- vacancy on the Si site near the interface of SiO2 and relaxed Si0.75Ge0.25 (001), distance into Si0.75Ge0.25 from interface 1: 3.8 Å, first coordination shell of 1 Ge and 3 Si: HSE (remark: one site in one model; one charge is only metastable; includes a wider rearrangement of the stack; the defect moves or rebonds away from this site; not converged with the cell's size; this method missed its lab check) E(0/-1) − EV, with EV of Si0.75Ge0.25 1.25 eV, energy from the 0/-1 defect transition level up to the Si0.75Ge0.25 CBM -0.24 eV, thermodynamic charge-state transition energy (0/-1) measured from the valence band top of amorphous SiO2 5.41 eV, E_CBM(a-SiO2) − ε(0/-1) 2.06 eV